First-principles data

* amorphous InGaZnO4 quenched at 270 K/ps, In atom (bonded to 6 O; 2.73 Å from the defect) at interstitial H (charge +1; as a hydroxyl; nearest metals Ga at 2.4 Å, Zn at 2.6 Å, Ga at 2.6 Å, In at 2.7 Å and In at 2.7 Å): DFT-r2SCAN (remark: not checked against measurements; a learned potential made the glass; without the cell's charged background, about 0.2 eV higher per unit of positive charge; with the core hole its sign may differ) initial-state In 1s binding-energy shift (relative to its element's mean in the defect-free film) 0.01 eV, initial-state In 1s binding-energy shift (relative to the same atom without the defect) 0.08 eV
* a-SiO2, surface OH number density = 4.1 per nm², etch step (*O)2SiF2 + HCl(g) → (*O)SiClF2 + *OH (HCl breaking the Si-O back bond), site with one Si atom initially bonded to two F (1.58, 1.58 Å) and two O (1.59, 1.61 Å), 1.45 nm² surface cell: ωB97M-V//r2SCAN+rVV10 (remark: not checked against measurements; one patch of a glass that a learned potential made; one site of one small amorphous model; the reference surface relaxed to a lower form; the surface is metastable, as it has a lower form) adsorption energy before reaction (negative if bound) -0.31 eV, reaction energy (from the separated reactants to the product) 0.26 eV, reaction energy (from the separated reactants to the product, at the best site found) 0.04 eV